Simulation summary

Calculations on the (100) CaMgSb$_2$ surface (Pmmn) (thickness t = 8.7 Å) with DFT-PBEsol yield an electron affinity of 3.66 eV.
With DFT (LDA), we obtain for a neutral missing Rh atom in CrIr$_2$Rh (I$\bar{4}$m2) (32-atom simulation cell) a density of states within about 0.4 eV of the Fermi level of 1.068 states/eV per atom, a spin polarisation near the Fermi level of 13.10 %, a net spin moment of the cell of 8.074 μB and a largest spin moment on one atom of 1.077 μB.